First-principles data

HfZrO4 (P2/c)
functional: DFT-r2SCAN
bulk modulus K: 194 GPa

PtRu₂Y₃ (P4/mmm, tetragonal)
functional: PET-OMat-S (machine-learned potential)
bulk modulus K: 111 GPa

SnMgLi₂Se₄ (I4̄, tetragonal)
functional: PET-OMAD-S (machine-learned potential)
bulk modulus K: 31 GPa

Au₆As₃Te₂Se (Cm, monoclinic)
functional: DFT-r2SCAN
bulk modulus K: 27 GPa

TlCu3SeS (C2/m)
functional: PET-OMat-S (machine-learned potential)
bulk modulus K: 28 GPa

TaMo3S4Se2Te2 (P3m1)
functional: rVV10
bulk modulus K: 51 GPa

InCu₂Pt (I4̄m2, tetragonal)
functional: SevenNet-0 (machine-learned potential)
bulk modulus K: 135 GPa

Ru₅MoSi₄ (P4/mmm, tetragonal)
functional: PET-MAD-S 1.6 (machine-learned potential)
bulk modulus K: 235 GPa